| Crystal | Case | Functional | Remark | Initial-state Zn 1s binding-energy shift (relative to its element's mean in the defect-free film) [eV] | Initial-state Zn 1s binding-energy shift (relative to the same atom without the defect) [eV] |
|---|---|---|---|---|---|
| amorphous In-Zn-O with In:Zn = 1:5 | Zn atom (bonded to 4 O; 2.97 Å from the defect) at interstitial H (charge -1; as H on metal; nearest metals Zn at 1.7 Å, In at 1.9 Å, Zn at 2.7 Å, Zn at 2.8 Å and Zn at 3.0 Å) | r²SCAN | not checked against measurements; a learned potential made the glass; usually not the lowest form at this charge; includes a lasting rearrangement of the glass; without the cell's charged background, about 0.2 eV higher per unit of positive charge; with the core hole its sign may differ | -0.21 | -0.05 |